Formula  Symmetry  System  Functional  Remark  Result
V2NbC2  R-3m  neutral v_V center, periodic cell with 35 atoms  rev-vdW-DF2  -  density of states within about 0.4 eV of the Fermi level 0.548 states/eV per atom
Cd3HgSe4  Pmn21  Tl substituting for Hg, 1 in 4  r2SCAN+rVV10  doubtful: it includes the strain energy of another functional's geometry  substitution energy 0.46 eV
LaCuIn  P31m  Pb substituting for In, 1 in 9  PET-OMAD-S (machine-learned potential)  -  substitution energy -0.04 eV
SrMgPt2Sn  I-4m2  -  DFT (PBEsol)  -  density of states within about 0.4 eV of the Fermi level 0.466 states/eV per atom
A15 wolfram  -  -  HLE17  -  density of states within about 0.4 eV of the Fermi level 0.504 states/eV per atom
(001)-oriented Al6Au2Pd surface  Immm  19.0 Å thick film  HSEsol+SOC  doubtful: it includes the strain energy of another functional's geometry  surface energy 1.42 J/m²
Mo3Ni2O8  P6_3mc  Bi_Ni center (6-fold site), sublattice concentration 1/4  DFT (PBEsol)  -  net spin moment of the cell 5 μB
BeSb2  C2/c  Te substituting for Sb (site 2 of 5), 1 in 32  DFT (PBEsol)  -  substitution energy 0.13 eV